First-principles data

formula & space group & case & theory & remark & formation energy E$_f$ [eV] \\
\hline
rhombohedral GeSb$_2$Se$_2$Te$_2$ & R3m, No. 160 & neutral hydrogen at an interstitial site, 28-atom host supercell, chemical potentials taken from the elemental phases & rVV10 & - & 0.79 \\
trigonal MgHgZnTe$_3$ & P3m1, No. 156 & neutral mercury on the zinc site, 24-atom host supercell, chemical potentials taken from the elemental phases & DFT (PBEsol) & - & 0.41 \\
rhombohedral Bi$_2$Te$_3$ & R$\bar{3}$m, No. 166 & neutral vacant tellurium site (3-fold site), supercell size: 35 atoms, chemical potential limit: Te-rich & r2SCAN+D4 & doubtful: it includes the strain energy of another functional's geometry & 1.67 \\
hexagonal NbWS$_2$Te$_2$ & P$\bar{6}$m2, No. 187 & neutral sulfur on the tellurium site, 24-atom host supercell, chemical potentials taken from the elemental phases & PBE+D3(BJ) & - & -1.32 \\
monoclinic YSc$_2$AlN$_4$ & P2, No. 3 & neutral aluminum on the yttrium site (site 2 of 2), 32-atom host supercell, chemical potentials taken from the elemental phases & DFT (PBE) & - & 1.77 \\
alpha-TeO$_2$ & - & neutral vacant oxygen site, supercell size: 24 atoms, chemical potential limit: Te-rich & PBE+D3 & - & 0.95 \\
tetragonal ThSiO$_4$ & I4$_1$/amd, No. 141 & neutral oxygen self-interstitial, 36-atom host supercell, chemical potentials taken from the elemental phases & rev-vdW-DF2 & doubtful: it includes the strain energy of another functional's geometry & 1.37 \\
rhombohedral GaF$_3$ & - & neutral vacant fluorine site, supercell size: 32 atoms, chemical potential limit: F-rich & SevenNet-0 (machine-learned potential) & - & 4.13 \\
trigonal Co$_2$NiSi$_6$ & P$\bar{3}$m1, No. 164 & neutral cobalt on the nickel site, 36-atom host supercell, chemical potentials taken from the elemental phases & DFT (PBE) & - & -0.10 \\
monoclinic ordered Sn$_{0.25}$Ge$_{0.75}$S$_{0.25}$Se$_{0.75}$ & Pm, No. 6 & neutral vacant germanium site (next to 1 S and 2 Se), 32-atom host supercell, chemical potentials taken from the elemental phases & DFT-LDA & doubtful: it includes the strain energy of another functional's geometry & 1.70 \\
rhombohedral In$_4$Te$_3$ & R$\bar{3}$m, No. 166 & neutral nitrogen at an interstitial site, supercell size: 28 atoms, chemical potential limit: Te-rich & PET-MAD-S 1.6 (machine-learned potential) & - & 0.88 \\
trigonal GaAl$_5$N$_6$ & P3m1, No. 156 & neutral oxygen at an interstitial site, 48-atom host supercell, chemical potentials taken from the elemental phases & MACE-MPA-0 (machine-learned potential) & - & 1.25 \\
tetragonal BaTi$_2$As$_2$O & P4/mmm, No. 123 & neutral titanium on the arsenic site, 24-atom host supercell, chemical potentials taken from the elemental phases & DFT (PBEsol) & doubtful: it includes the strain energy of another functional's geometry & 4.58 \\
trigonal ordered Sn$_{0.25}$Ge$_{0.75}$ & P3m1, No. 156 & neutral vacant germanium site (site 2 of 9), supercell size: 36 atoms, chemical potential limit: Sn-rich & revTPSS & doubtful: it includes the strain energy of another functional's geometry & 1.70 \\
Ga2SbAs & P-4m2 & neutral Sb-on-As antisite, 32-atom cell, from the pure elements & DFT (PBEsol) & - & 0.37 \\
MgPbO2 & P4mm & neutral Mg vacancy (site 1 of 3), 24-atom cell, from the pure elements & TPSS & doubtful: it includes the strain energy of another functional's geometry & 6.90 \\
orthorhombic RuC$_2$ & Pmmn, No. 59 & neutral vacant carbon site, supercell size: 24 atoms, chemical potential limit: Ru-rich & SevenNet-l3i5 (machine-learned potential) & - & 2.90 \\
tetragonal ordered In$_{0.5}$Ga$_{0.25}$Al$_{0.25}$N & I$\bar{4}$, No. 82 & neutral indium on the aluminum site, biaxially strained by +1.5% in the (001) plane, supercell of 32 atoms, pure-element chemical potentials & DFT (PBEsol) & - & 3.25 \\
orthorhombic Na$_2$SO$_4$ & Cmcm, No. 63 & neutral vacant oxygen site (3-fold site), 28-atom host supercell, chemical potentials taken from the elemental phases & DFT (PBEsol) & - & 3.00 \\
rhombohedral Ti$_2$Zr$_3$Al & R32, No. 155 & neutral titanium on the zirconium site, 24-atom host supercell, chemical potentials taken from the elemental phases & DFT (PBEsol) & - & -0.06 \\
trigonal Ga$_3$PAs$_2$ & P3m1, No. 156 & neutral vacant gallium site (site 6 of 6), 36-atom host supercell, chemical potentials taken from the elemental phases & MS2 & doubtful: it includes the strain energy of another functional's geometry & 3.80 \\
tetragonal IrPdGe & P4/nmm, No. 129 & neutral vacant palladium site, 24-atom host supercell, chemical potentials taken from the elemental phases & RPBE & doubtful: it includes the strain energy of another functional's geometry & 0.82 \\
CsCl-type MnPd & - & neutral vacant palladium site, supercell size: 32 atoms, chemical potential limit: Mn-rich & DFT (r2SCAN) & - & 0.68 \\
tetragonal SrNi$_2$As$_2$ & I4/mmm, No. 139 & neutral vacant arsenic site, 25-atom supercell, +3% in-plane biaxial strain, (001)-oriented in the ordered crystal's frame, pure-element reservoirs & DFT (PBE) & - & 1.60 \\